First-principles data

[r²SCAN] alpha-Al2O3, Bi at the Al position, charge-state-specific ground-state geometry (remark: not checked against measurements): transition level above valence band (+2/+1) = 1.68 eV, pressure coefficient of the transition level's height above the valence band (+2/+1) = 6 meV/GPa, pressure coefficient of the transition level's depth below the conduction band (+2/+1) = 43 meV/GPa
[r²SCAN+rVV10 + spin-orbit coupling] Au_Se in free-standing monolayer 2H-WSe2 (remark: such values missed their lab check): transition level above valence band (+1/0) = 0.35 eV, transition level below conduction band (+1/0) = 1.07 eV, transition level relative to the vacuum level (+1/0) = -4.74 eV, transition level above valence band (0/-1) = 1.28 eV, transition level below conduction band (0/-1) = 0.13 eV, transition level relative to the vacuum level (0/-1) = -3.81 eV
[HSE] fluorite CaF2, P substitutional on Ca (P_Ca) (remark: the host's gap may be too narrow): transition level above valence band (+3/+1) = 4.31 eV, transition level below conduction band (+3/+1) = 5.14 eV, transition level above valence band (+1/0) = 5.77 eV, transition level below conduction band (+1/0) = 3.67 eV, transition level above valence band (0/-1) = 6.35 eV, transition level below conduction band (0/-1) = 3.09 eV
[HSE] monoclinic ZrO2 [No. 14], S substitutional on O (S_O), O site with Zr coordination number 3 and average bond distance 2.09 Å, supercell moment 0 μB for charge +2, 1 μB for charge +1 (remark: it has rearranged away from the named sites; one charge is never the lowest (negative U)): transition level above valence band (+2/+1) = 2.74 eV, transition level below conduction band (+2/+1) = 2.55 eV
[r²SCAN+rVV10 with HSE06 band edges + a hydrogenic model with r²SCAN's band mass] trigonal Te [P3121], As on Te's site (remark: an unsure finite-size correction; spin-orbit coupling matters here, and is left out; this method missed its lab check): transition level above valence band (0/-1) = 0.00 eV, transition level below conduction band (0/-1) = 0.61 eV
[r²SCAN] Si, N–vacancy pair (N_Si–V_Si), lowest formation energy configuration for each q: transition level above valence band (+1/0) = 0.05 eV, pressure coefficient of the transition level's height above the valence band (+1/0) = -30 meV/GPa, pressure coefficient of the transition level's depth below the conduction band (+1/0) = 12 meV/GPa
[r²SCAN] Al interstitial in hydrogenated amorphous silicon carbonitride (a-SiCN:H, 39 at.% H), cell average, taking the minimum-energy configuration from each cell (remark: not checked against measurements; the glass is a bond-switching model; inside a band): transition level above valence band (+3/+1) = -0.29 eV
[HSE] bixbyite In2O3 [Ia-3], Hg on In's site, in its lowest form at each charge (remark: not checked against measurements): transition level above valence band (+1/0) = 0.89 eV, pressure coefficient of the transition level's height above the valence band (+1/0) = 5 meV/GPa, pressure coefficient of the transition level's depth below the conduction band (+1/0) = 32 meV/GPa
[HSE] 2H-MoSe2 [P63/mmc], interstitial Cl (remark: a lower state may be missing; this method missed its lab check): transition level above valence band (+1/-1) = 0.26 eV, transition level below conduction band (+1/-1) = 1.15 eV
[HSE] A-type La2O3, Nb substitutional on La (Nb_La) (remark: less sure for a partly filled d or f shell; r2SCAN misplaces the host's 4f levels; a charge may not be stable; the host's gap may be too narrow): transition level above valence band (-1/-2) = 5.01 eV, transition level below conduction band (-1/-2) = 0.26 eV
[HSE] tetragonal BaTiO3 [No. 99], Mg substitutional on Ba (Mg_Ba) (remark: the perfect host is probably unstable at 0 K; the carriers may be the host's own; a charge may not be stable; the host's gap is unsure): transition level above valence band (+4/+2) = 0.42 eV, transition level below conduction band (+4/+2) = 2.95 eV, transition level above valence band (+2/0) = 0.65 eV, transition level below conduction band (+2/0) = 2.71 eV
[HSE] Y3Al5O12 garnet, Cu interstitial (Cu_i) (remark: a lower state may be missing; less sure for a partly filled d or f shell; a charge may not be stable; the carriers may be the host's own; the host's gap may be too narrow; this method missed its lab check): transition level above valence band (+3/+2) = 0.20 eV, transition level below conduction band (+3/+2) = 6.09 eV